Calculations on a tellurium-on-sulfur substitution (next to 3 Hf) in trigonal HfTaS2Se2 in P3m1 (site fraction 1/8) with r2SCAN+D3(BJ) yield a N(E) within ~0.4 eV of EF of 0.342 states/eV per atom. Calculations on a (111) slab of cubic Zr-Sn compound Zr3Sn in Pm-3m (slab thickness = 15.3 Å) with WC yield a theoretical energy band gap of 0.00 eV. As measured, bulk Zr3Sn (A15, Pm-3n) has a band gap of 0 eV (a metal, no gap). With GAM, we obtain for a (11-20) slab of trigonal Pt-Au compound PtAu2 in P-3m1 (slab thickness = 7.1 Å) a N(E) within ~0.2 eV of EF of 0.539 states/eV per atom. Calculations on a (010) slab of monoclinic Ge3SSeTe in Cm (slab thickness = 9.9 Å) with LDA yield a theoretical energy band gap of 0.58 eV. Calculations on the (11-20) surface of BaMg2Ag4Zn in R-3m (11.5 Å film) with HSE06 yield a N(E) within ~0.2 eV of EF of 0.435 states/eV per atom. With LDA, we obtain for rhombohedral Co-Pd compound CoPd5 in R32 a N(E) within ~0.4 eV of EF of 1.495 states/eV per atom, a spin polarisation near the Fermi level of -43.49 % and a maximum local spin moment of 2.091 μB. Calculations on a fluorine-on-oxygen substitution (next to 6 Ba) in tetragonal barium nickel oxide (Ba3NiO5) in I4/mcm (site fraction 1/20) with r²SCAN yield a substitutional energy of -3.69 eV. With HSE06, we obtain for a (110) slab of tetragonal Mn-Co-Ga compound MnCoGa in I4mm (slab thickness = 8.3 Å) (remark: doubtful) a work function φ of 4.51 eV. Calculations on a bromine-on-chlorine substitution in tetragonal rubidium manganese mercury chloride (Rb2MnHgCl6) in I4/mmm (site fraction 1/18) with PBEsol (remark: not the ground state) yield a net spin magnetisation per cell of 14.94 μB and a maximum local spin moment of 4.301 μB. Calculations on orthorhombic Rb2ZrBr3Cl3 in Fmm2 with PBEsol yield an E_f of -1.90 eV per atom. Calculations on tetragonal Ni-Ag-Al compound NiAg2Al4 in I4mm with HSE06 yield a N(E) within ~0.2 eV of EF of 0.367 states/eV per atom. With HSE06, we obtain for the (100) surface of Ag2InGaTe4 in I-42m (12.5 Å film) an E_vac − E_VBM of 5.06 eV. Calculations on rhombohedral Y-Al-Co compound Y2AlCo3 in R-3m with WC yield a N(E) within ~0.4 eV of EF of 1.134 states/eV per atom. Calculations on an arsenic-on-germanium substitution (site 3 of 3) in triclinic CaGe2O5 in P-1 (site fraction 1/8) with SevenNet-l3i5 (machine-learned potential) yield a substitutional energy of 1.89 eV. With LDA, we obtain for a (100) slab of orthorhombic hafnium tungsten silicide (HfWSi) in Pnma (slab thickness = 13.8 Å) (remark: doubtful: it includes the strain energy of another functional's geometry) a surface energy σ of 3.42 J/m^2. Calculations on CaZnPtGe2 in I-4m2 with r²SCAN yield a cell length a of 4.183 angstrom and a lattice parameter c of 10.61 angstrom. With HSE06, we obtain for monoclinic indium aluminum phosphide (InAl2P3) in Cc an atomic volume of 22.0 Å³/atom. Calculations on a chlorine-on-selenium substitution in tetragonal GaPSe4 in P-42c (site fraction 1/32) with N12 yield a theoretical HOMO-LUMO energy gap ΔEHL of 0.343 eV. With LAK, we obtain for a neutral O interstitial in Y2SbTe in R-3m (28-atom cell) a N(E) within ~0.4 eV of EF of 0.326 states/eV per atom. With SCAN, we obtain for monoclinic tin lead oxide (SnPb3O8) in Pm (remark: doubtful: it includes the strain energy of another functional's geometry) an alloy formation enthalpy from the Pnma parent compounds PbO2 and SnO2 of 12.24 meV per atom. Calculations on Pb substituting for Bi in MnBiSe2I in C2/m (1 in 6) with r2SCAN+rVV10 (remark: not the ground state) yield a net spin magnetisation per cell of 29 μB and a maximum local spin moment of 4.543 μB. With PBEsol, we obtain for a (100)-oriented film of Sc-Hf-Cu compound ScHfCu (~8 Å thick, outermost Cu replaced by Ni) a magnetic moment per atom of 0.08 μB/atom. Calculations on a neutral vacancy on the platinum sublattice (site 1 of 2) in orthorhombic Fe-Pt compound Fe2Pt3 in Fdd2 (cell size N_atoms = 30) with r²SCAN yield a N(E) within ~0.4 eV of EF of 0.651 states/eV per atom, a spin polarisation near the Fermi level of -51.11 %, a net spin magnetisation per cell of 46.12 μB and a maximum local spin moment of 3.429 μB. Calculations on an yttrium-on-lanthanum substitution in orthorhombic Ca-La-Pd-Cu compound CaLaPdCu in Amm2 (site fraction 1/6) with HSE06 yield a N(E) within ~0.4 eV of EF of 0.544 states/eV per atom. With r²SCAN, we obtain for a neutral vacancy on the gallium sublattice (site 1 of 3) in tetragonal Ca-Pt-Cu-Ga compound Ca2Pt3CuGa4 in P-4m2 (cell size N_atoms = 30) a N(E) within ~0.4 eV of EF of 0.446 states/eV per atom. With HISS, we obtain for tetragonal phosphonium bromide in P4/nmm a theoretical minimum vertical band gap of 6.016 eV and a reciprocal of the direction-averaged inverse hole effective mass of 2.133 m0. With MACE-MPA-0+D3(BJ) (machine-learned potential), we obtain for a (010) slab of monoclinic Ba2SiO2S2 in P21/m (slab thickness = 6.1 Å) a surface energy σ of 0.60 J/m^2. With v2-sregTM, we obtain for a (100) slab of tetragonal Ti-In compound Ti2In5 in P4/mbm (slab thickness = 9.9 Å) a work function φ of 3.90 eV. Calculations on a (110) slab of tetragonal MoGeSi in P4/mmm (slab thickness = 4.6 Å) with r²SCAN yield a surface energy σ of 1.93 J/m^2. Calculations on monoclinic GaAl2B2P2N3 in Cm with r²SCAN yield an E_f of -0.51 eV per atom. Calculations on a hafnium-on-lanthanum substitution in cubic barium lanthanum oxide (BaLa2O4) in Fd-3m (site fraction 1/8) with PBEsol (remark: doubtful) yield a net spin magnetisation per cell of 0.112 μB and a maximum local spin moment of 0.009 μB. With HSE06, we obtain for a neutral vacancy on the platinum sublattice in monoclinic yttrium platinum germanide (Y3Pt4Ge4) in C2/m (cell size N_atoms = 33) a N(E) within ~0.4 eV of EF of 0.293 states/eV per atom.